First-principles data

DFT-LDA run on NiPt3Au4 (space group R-3m) (remark: doubtful: it includes the strain energy of another functional's geometry) finished: PtAu–NiAu mixing energy (R-3m endmembers as reference) = -5.823 meV per atom